First-principles data

| compound | symmetry | case | method | V/N [A^3/atom] |
|---|---|---|---|---|
| Rb2KTlI4 | P2/m, no. 10 | - | HSE06 hybrid DFT | 48.4 |
| TiAgB | Cmcm, no. 63 | -2.4% biaxial strain in the (100) plane | DFT (PBEsol) | 12.0 |
| SnPbGe7Si | Cm, no. 8 | - | r2SCAN meta-GGA | 25.3 |
| LaTeI | P4/nmm, no. 129 | - | WC | 33.2 |